AlB2N2P (P3m1)
functional: r2SCAN
cell length a: 2.987 Å
unit cell dimension c: 7.315 Å
mass per unit volume: 3.161 g/cm³
mean nearest-neighbor separation: 1.747 Å

Zn4CdS5 (P3m1), (0001) in-plane biaxial strain of +2%
functional: mBJ
direction-averaged hole mass m_h (harmonic mean): 0.938 m₀

Mn2CdTe3 (P3m1), ε_[0001] = +1%, uniaxial
functional: PBE
cell length a: 4.174 Å
unit cell dimension c: 20.36 Å
mass per unit volume: 6.544 g/cm³
mean nearest-neighbor separation: 2.925 Å
shortest Cd nearest-neighbour distance: 3.030 Å
maximum distance from Cd to its first-shell neighbors: 3.093 Å

NiPt3Ge2Si2 (Pm), (001) in-plane biaxial strain of -2.4%
functional: PBE
cell length a: 5.524 Å
unit-cell parameter b: 3.508 Å
unit cell dimension c: 6.207 Å
mass per unit volume: 11.67 g/cm³
mean nearest-neighbor separation: 2.434 Å
shortest Ni nearest-neighbour distance: 2.385 Å

InSc3N4 (C2/m), (001) in-plane biaxial strain of +2.25%
functional: PBE
static dielectric constant κ: 64

Sn3AgAu (C2), +4.5% axial strain along [100] at fixed cross-section
functional: r2SCAN
remark: doubtful
strain energy per atom: 11.24 meV atom⁻¹

Zr4CAs4 (I4/mmm), 1.5 GPa
functional: MACE-MPA-0+D3(BJ) (machine-learned potential)
atomic volume: 25 A^3/atom

magnesium orthostannate (Pbam)
functional: rigid-ion Morse (force field)
G_VRH: 75.41 GPa
Hill Young's modulus E_H: 192.7 GPa
energy relative to the Imma phase: -9.72 meV atom⁻¹
VRH Poisson's ratio: 0.278
speed of sound (longitudinal, polycrystalline): 7.061 km s⁻¹
polycrystalline shear wave velocity: 3.918 km s⁻¹
measured: Mg2SnO4 (spinel, Fd-3m): longitudinal speed of sound = 6.83 km/s (polycrystal), transverse speed of sound = 3.91 km/s (polycrystal)

AlInN2 (Pmc21)
functional: HSE06@PBE
theoretical band-gap energy: 2.5 eV
measured: Al0.5In0.5N (alloy, wurtzite, P63mc): optical gap = 2.56 eV (film, sputtered on sapphire, degenerate n-type 10^20-10^21 cm-3, Burstein-Moss shifted)

CdTiCo6C2 (P4/mmm)
functional: PBEsol
remark: doubtful
DOS near E_F (about ±0.2 eV): 0.532 states/eV per atom

Al8Fe4Gd (I4/mmm)
functional: PBE+U
total magnetic moment per atom: 1.0 μB/atom

Sb2Se2Te (R-3m), +3% biaxial strain in the (0001) plane
functional: MACE-MPA-0+D3(BJ) (machine-learned potential)
remark: without LO-TO splitting
ω_max(Γ): 189 cm⁻¹

CdHgTe2 (P3m1), -1% uniaxial strain along [11-20]
functional: PET-OMAD-S (machine-learned potential)
remark: without LO-TO splitting
ω_max(Γ): 144 cm⁻¹

Al2AsSb (R3m)
functional: r2SCAN
theoretical band-gap energy: 0.9 eV

Nb2CaBaO6 (P4/mmm), (001) biaxial strain, ε_∥ = -4.5%, ε_⊥ = 0
functional: PBEsol
mean nearest-neighbor separation: 2.100 Å
shortest Ca nearest-neighbour distance: 2.720 Å
maximum distance from Ca to its first-shell neighbors: 2.722 Å

La2BeSb2Te (P-6m2), 6 GPa
functional: rev-vdW-DF2
atomic volume: 33 A^3/atom

Hf2CS2 (I4/mmm)
functional: PBE+D3(BJ)
frequency of the lowest Γ-point optical mode (negative values denote imaginary frequencies): 50.43 cm⁻¹

SnHfO4 (Cmmm), (001) in-plane biaxial strain of -2.25%
functional: GLLB-SC
theoretical band-gap energy: 5.1 eV

Zr2CSi (R-3m), 2 GPa
functional: PBE
remark: doubtful
cell length a: 3.324 Å
avg. NN distance at the Zr site (3 neighbors): 2.309 Å

SnSi4C5 (I-4m2)
functional: PBEsol
atomic volume: 11 A^3/atom

Sn2LaKO6 (P4/mmm), (001) in-plane biaxial strain of +1.5%
functional: WC
theoretical minimum direct band gap: 1.394 eV

SnGeSi2O8 (Cmm2), (001) biaxial strain, ε_∥ = -3%, ε_⊥ = 0
functional: PBE
direction-averaged hole mass m_h (harmonic mean): 1.412 m₀
strain energy per atom: 26.06 meV atom⁻¹
mean biaxial stress (tension positive): -15.88 GPa

Au4N3F3 (C2)
functional: PBE
E_form: 0.4 eV per atom

VLiS3 (R3c)
functional: PBEsol
theoretical band-gap energy: 0.4 eV